Q: What does r2SCAN+DMFT at 600 K with a fixed double counting, paramagnetic give for the niobium manganese phosphide NbMnP (space group Pnma)?
A: The DMFT gap in the paramagnetic phase is 0.0 eV, the maximum instantaneous local moment along a single axis (DMFT) is 2.21 μ_B and the DMFT local moment m_loc on long timescales is 1.20 μ_B.

Q: What does PBEsol+DMFT at 600 K with a fixed double counting, paramagnetic give for the calcium palladium phosphide Ca₃Pd₄P₄ (space group Immm) (double counting: fixed, bands: pbesol, kelvin: 600)?
A: The DMFT gap in the paramagnetic phase is 0.0 eV, the m*/m_band (DMFT) is 1.03, the Sommerfeld parameter γ per f.u. in dynamical mean-field theory (DMFT) is 11.8 mJ/(mol K²), the DMFT local moment m_loc on long timescales is 0.03 μ_B and the instantaneous local moment from dynamical mean-field theory is 0.711 μ_B.